Computed values

Ge2Si3C7 (Amm2), at 3 GPa | r2SCAN+rVV10 | mean atomic volume: 12.6 Å³/atom
Ca$_4$H$_6$BrCl (No. 12), -1.5% uniaxial strain along [010] | DFT-PBEsol | mean atomic volume: 13.9 Å³/atom
SnSi4 (I-4m2) | DFT (LDA) | mean atomic volume: 21.9 Å³/atom
Ti$_3$Cr$_2$N$_4$ (No. 12), at 4 GPa | DFT-HSE06 | mean atomic volume: 9.4 Å³/atom